Task: estimate the DFT-HSE06 result for Bi2ThO4F2 (Cmcm).
Answer: formation energy -2.49 eV/atom

Task: estimate the r2SCAN+rVV10 result for RbGaSnTe4 (P4/nbm).
Answer: formation energy -0.56 eV/atom

Q: What does DFT-r2SCAN give for In2Zr6N (Fm-3m)?
A: The formation energy is -0.64 eV/atom.

Q: What does r2SCAN+U give for Ni13Zn3O16 (P4/mmm)?
A: The formation energy is -1.30 eV/atom.